With HSE06 + one-dimensional multiphonon theory, we obtain for an Ag_i center in monoclinic HfO2 (total magnetic moment 1 μB for q = +2 and 0 μB for q = +1) (remark: one vibration describes it poorly; the host also self-traps holes; such values missed their lab check badly, and real capture can be far faster) a direct multiphonon capture cross-section at 300 K (hole capture at charge +1) of 2.1e-17 cm², a direct multiphonon capture cross-section at 150 K (hole capture at charge +1) of 3e-18 cm², a direct multiphonon capture cross-section at 450 K (hole capture at charge +1) of 4.7e-17 cm², a direct multiphonon capture coefficient at 300 K (hole capture at charge +1) of 1.4e-10 cm³/s and an activation energy of the capture cross-section near 300 K (hole capture at charge +1) of 0.06 eV.